Simulation summary

Rb₂PbSn [C2/c] / DD-r2SCANH with spin-orbit coupling / difference between the lowest direct and fundamental band gaps (E_dir − E_g) in DD-r2SCANH 0.11 eV
FeO₃ [Pm3̄m], double counting: fixed, bands: pbesol, kelvin: 600 / PBEsol+DMFT at 600 K with a fixed double counting / minimum of the magnetic-ion character at the VBM and at the CBM (DMFT, 0 if gapless or if the gap is set by a wide band) 0.00 % / DMFT lasting moment m averaged over the Fe sites 1.69 μ_B
MgGa2GeO6 [R3] / DFT-r2SCAN / ΔE_f -2.2 eV atom⁻¹
Sr₂AlIrS₅ [P2/c] / DFT-r2SCAN / calculated density 4.26 g/cc / E_compound − E_competing phases 79 meV/atom / cohesive energy per atom 4.77 eV atom⁻¹